Calculated properties

formula; case; method; result
activated complex of the insertion RhCl3(g) + SiH2(g) → Rh(SiH2Cl)Cl2(g); singlet path, step 2 of 2; ωB97X-D3(BJ); "interatomic distance R(Rh-Cl) for the bond cleaved during the reaction 2.94 Å; rhodium-chlorine bond order from Mayer analysis for the bond that the reaction breaks 0.19; Rh–Si distance (bond formed in the reaction) 2.21 Å; MBO(Rh–Si) for the bond formed during the reaction 1.06; Si–Cl distance (bond formed in the reaction) 2.08 Å; MBO(Si–Cl) for the bond formed during the reaction 1.03"
reactant complex (RC) for RhCl(CO)2 + (CH3)3CNH2 → Rh((CH3)3CNH)(CO)2 + HCl (protolysis, gas phase); singlet; ωB97X-D3(BJ); "interatomic distance R(Rh-Cl) for the bond cleaved during the reaction 2.33 Å; rhodium-chlorine bond order from Mayer analysis for the bond that the reaction breaks 0.70; interatomic distance R(H-N) for the bond cleaved during the reaction 1.02 Å; hydrogen-nitrogen bond order from Mayer analysis for the bond that the reaction breaks 0.93; Rh–N distance (bond formed in the reaction) 2.13 Å; MBO(Rh–N) for the bond formed during the reaction 0.40"
the reactant complex of the gas-phase insertion RhCl3 + SiCl2 → Rh(SiCl3)Cl2; singlet; ωB97X-D3(BJ); "interatomic distance R(Rh-Cl) for the bond cleaved during the reaction 2.24 Å; rhodium-chlorine bond order from Mayer analysis for the bond that the reaction breaks 0.78; Rh–Si distance (bond formed in the reaction) 2.93 Å; MBO(Rh–Si) for the bond formed during the reaction 0.08; Si–Cl distance (bond formed in the reaction) 2.34 Å; MBO(Si–Cl) for the bond formed during the reaction 0.68"
the gas-phase silylation RhCl(CO)2 + SiHCl3 → Rh(SiCl3)(CO)2 + HCl; -; ωB97X-D3(BJ); "reacting Rh-Cl bond length in reactant 1 2.24 Å; MBO(Rh–Cl) for the reacting bond in the first reactant 0.84; Hirshfeld atomic charge on rhodium in reactant 1 0.27 e; reacting H-Si bond distance in reactant 2 1.47 Å; Mayer bond order of the reacting H-Si bond in the second reactant 0.94"